DFT results

- amorphous GaZnO_x (Ga/Zn = 1/5), Zn atom (bonded to 4 O; 3.39 Å from the defect) at interstitial H (charge -1; as a hydroxyl; nearest metals Zn at 2.5 Å, Zn at 2.5 Å, Zn at 2.6 Å, Zn at 2.6 Å and Zn at 2.9 Å): r2SCAN meta-GGA (remark: such values missed their lab check; a learned potential made the glass; it may ionize in a larger cell; metals trap two of the electrons, and in HSE06 such forms are almost never as stable as charge +1; includes a lasting rearrangement of the glass) electric quadrupole interaction constant C_Q(⁶⁷Zn) 18.7 MHz, EFG tensor asymmetry 0.70